Within r2SCAN+rVV10, BaLa3Y2Sb2Te4 [P4/mmm] is found to have a rigidity modulus of 30 GPa and a modulus of elasticity in tension of 75 GPa.
KSbO2 [C2/c] was studied in HSE06, where its calculated smallest valence-to-conduction band separation at the same k-point equals 2.82 eV and its calculated electronic band gap Eg with SOC included equals 2.83 eV.
Within r2SCAN+rVV10, the (10-11) face of germanium disulfide (GeS2) [R-3m] is found to have a surface formation energy of 0.30 J m⁻².
LiMgNi2Al3 [I4mm] was studied in r2SCAN, where its rigidity modulus equals 44 GPa and its modulus of elasticity in tension equals 107 GPa.
Within r2SCAN, Cs2Mg8SbAs5 [P4/mmm] is found to have a ΔHf of -0.78 eV per atom.
Within HSE06, InGa3SeS3 [P6_3/mmc] is found to have a calculated smallest valence-to-conduction band separation at the same k-point of 2.58 eV, a calculated electronic band gap Eg with SOC included of 2.55 eV, a calculated density of 3.92 g/cm³ and a formation energy with respect to competing phases of 28 meV atom⁻¹.
Within HSE06, Be3CdPo4 [I-42m] is found to have a calculated smallest valence-to-conduction band separation at the same k-point of 1.61 eV and a calculated electronic band gap Eg with SOC included of 0.78 eV.
AgGaSi3H2Br2Cl [C2/m] was studied in HSE06, where its calculated band gap Eg equals 2.21 eV.
Within r2SCAN, Lu3HfCo7Ga [R3m] is found to have a volume per atom of 14.7 Å³/atom.
Within r2SCAN, interstitial H in ThPdIn [P-62m] is found to have a H–host binding energy for a single guest atom of 0.37 eV, a volume change on inserting one H atom of 3.7 Å³ and a difference in total cell magnetic moment (with minus without one interstitial H atom) of 0.00 μB.
Within r2SCAN, α-BaHf(PO4)2 is found to have an ε_elec from r2SCAN of 2.83.
antiperovskite Co3ZnN(1 1 1) surface was studied in r2SCAN, where its surface formation energy equals 1.83 J m⁻².